formula  system  method  remark  computed shift in bandgap energy from the undoped to the doped crystal (host-like band edges) [eV]
vanadium-doped 2H-MoSe2 (P63/mmc) at a doping level of 6.7×10²⁰ atoms/cm³ (4.17% Mo-site substitution)  bulk layered crystal, periodic array of neutral dopants, at the undoped r2SCAN+rVV10 lattice, no spin-orbit coupling  r2SCAN on r2SCAN+rVV10 geometries  the same calculation in HSE06 missed its lab check  -0.038
ZnSe (F-43m) with Cl on 6.25% of the Se sites (1.4×10²¹ cm⁻³)  periodic array of neutral dopants, at the undoped r2SCAN lattice, no spin-orbit coupling  HSE06 on r2SCAN geometries  this method missed its lab check  -0.114
2H-MoSe2 (P63/mmc) with Fe on 4.17% of the Mo sites (6.7×10²⁰ cm⁻³)  bulk layered crystal, periodic array of neutral dopants, at the undoped r2SCAN+rVV10 lattice, site symmetry mm2, no spin-orbit coupling  LAK on r2SCAN+rVV10 geometries  not checked against measurements; another form is close in energy, and other methods may prefer it; other states lie between the host-like edges  -0.017
GaP (F-43m) with Si on 6.25% of the P sites (1.5×10²¹ cm⁻³)  periodic array of neutral dopants, at the undoped r2SCAN lattice, no spin-orbit coupling  r2SCAN  the same calculation in HSE06 missed its lab check  -0.190
Ga-site-doped GaSb (F-43m) with 5.5×10²⁰ Sn atoms per cm³ (3.12% of that sublattice)  periodic array of neutral dopants, at the undoped r2SCAN+rVV10 lattice, no spin-orbit coupling  LAK on r2SCAN geometries  the same calculation in HSE06 missed its lab check  -0.014
BP (F-43m) with Ge on 1.56% of the B sites (6.7×10²⁰ cm⁻³)  periodic array of neutral dopants, at the undoped r2SCAN lattice, no spin-orbit coupling  LAK on r2SCAN geometries  the same calculation in HSE06 missed its lab check  -0.057
anatase TiO2 (I41/amd) containing 1.8×10²¹ cm⁻³ substitutional Zr on Ti sites (6.25% site fraction)  periodic array of neutral dopants, at the undoped r2SCAN lattice, no spin-orbit coupling  LAK on r2SCAN geometries  the same calculation in HSE06 missed its lab check  0.056
diamond (space group Fd-3m) doped with 3.12 at.% substitutional germanium on carbon sites (5.5×10²¹ atoms/cm³)  periodic array of neutral dopants, at the undoped r2SCAN lattice, no spin-orbit coupling  TASK on r2SCAN geometries  the same calculation in HSE06 missed its lab check  -0.329
Se-substituted In2O3 (Ia-3, 3.12% of In atoms replaced, dopant density 9.5×10²⁰ cm⁻³)  periodic array of neutral dopants, site beside 6 O, at the undoped r2SCAN lattice, site symmetry 1, no spin-orbit coupling  HSE06 on r2SCAN geometries  this method missed its lab check; another form is close in energy, and other methods may prefer it  0.086
InP (F-43m) with B on 3.12% of the In sites (6.1×10²⁰ cm⁻³)  periodic array of neutral dopants, at the undoped r2SCAN+rVV10 lattice, no spin-orbit coupling  LAK on r2SCAN geometries  the same calculation in HSE06 missed its lab check  -0.206
1.4×10²¹ cm⁻³ C-doped GaAlAs2 (P-4m2 host, As-site dopant fraction 6.25%)  ordered alloy, periodic array of neutral dopants, at the undoped r2SCAN lattice, no spin-orbit coupling  r2SCAN  the same calculation in HSE06 missed its lab check  -0.062
Sb-substituted 2H-MoSe2 (P63/mmc, 2.08% of Se replaced, N_Sb = 6.7×10²⁰ cm⁻³)  bulk layered crystal, periodic array of neutral dopants, at the undoped r2SCAN+rVV10 lattice, no spin-orbit coupling  TASK on r2SCAN+rVV10 geometries  the same calculation in HSE06 missed its lab check  -0.057
ZnO (P63mc) with La on 1.39% of the Zn sites (5.9×10²⁰ cm⁻³)  periodic array of neutral dopants, at the undoped r2SCAN lattice, no spin-orbit coupling  r2SCAN  the same calculation in HSE06 missed its lab check  0.032
bulk AlP (F-43m) in which Mg substitutes for 6.25% of the Al (N_Mg = 1.5×10²¹ cm⁻³)  periodic array of neutral dopants, at the undoped r2SCAN lattice, no spin-orbit coupling  HSE06 on r2SCAN geometries  this method missed its lab check  -0.054
α-Ga2O3 (R-3c) with Ge/(Ge+Ga) = 3.12% (1.3×10²¹ cm⁻³)  periodic array of neutral dopants, at the undoped r2SCAN lattice, no spin-orbit coupling  r2SCAN  the same calculation in HSE06 missed its lab check  -0.101
F-43m 3C-SiC with 1.56% V occupancy of the Si site (7.6×10²⁰ cm⁻³)  periodic array of neutral dopants, at the undoped r2SCAN lattice, site symmetry -42m, no spin-orbit coupling  r2SCAN  not checked against measurements; another form is close in energy, and other methods may prefer it; other states lie between the host-like edges  0.048
tetragonal SnO2 (P42/mnm) doped with 5.7×10²⁰ cm⁻³ Br (1.04% of the O sites)  periodic array of neutral dopants, at the undoped r2SCAN lattice, site symmetry mm2, no spin-orbit coupling  r2SCAN  the same calculation in HSE06 missed its lab check; another form is close in energy, and other methods may prefer it  -0.013
crystalline GaAlAs2 (P-4m2) with 6.8×10²⁰ cm⁻³ of S impurities at 3.12% As-site occupancy  ordered alloy, periodic array of neutral dopants, at the undoped r2SCAN lattice, no spin-orbit coupling  HSE06 on r2SCAN geometries  this method missed its lab check  -0.024
Zn2SnO4 (P4122) with Ga on 3.12% of the Zn sites (7.7×10²⁰ cm⁻³)  periodic array of neutral dopants, site beside 6 O, at the undoped r2SCAN lattice, site symmetry 2, no spin-orbit coupling  r2SCAN  the same calculation in HSE06 missed its lab check; another form is close in energy, and other methods may prefer it  -0.050
bulk BAs (F-43m) in which Sn substitutes for 6.25% of the B (N_Sn = 2.3×10²¹ cm⁻³)  periodic array of neutral dopants, at the undoped r2SCAN lattice, no spin-orbit coupling  TASK on r2SCAN geometries  the same calculation in HSE06 missed its lab check  -0.256
Sb-site-doped InSb (F-43m) with 9.0×10²⁰ Se atoms per cm³ (6.25% of that sublattice)  periodic array of neutral dopants, at the undoped r2SCAN+rVV10 lattice, no spin-orbit coupling  HSE06 on r2SCAN geometries  this method missed its lab check  -0.199
As-site-doped BAs (F-43m) with 5.7×10²⁰ C atoms per cm³ (1.56% of that sublattice)  periodic array of neutral dopants, at the undoped r2SCAN lattice, no spin-orbit coupling  r2SCAN  the same calculation in HSE06 missed its lab check  -0.007
InAs (F-43m) with F on 3.12% of the As sites (5.6×10²⁰ cm⁻³)  periodic array of neutral dopants, at the undoped r2SCAN+rVV10 lattice, site symmetry mm2, no spin-orbit coupling  r2SCAN  not checked against measurements  0.406
crystalline Si3Ge (P-4m2) with 3.8×10²⁰ cm⁻³ of Te impurities at 1.04% Si-site occupancy  ordered alloy, periodic array of neutral dopants, site beside 2 Si and 2 Ge, at the undoped r2SCAN lattice, site symmetry mm2, no spin-orbit coupling  TASK on r2SCAN geometries  the same calculation in HSE06 missed its lab check; another form is close in energy, and other methods may prefer it  -0.032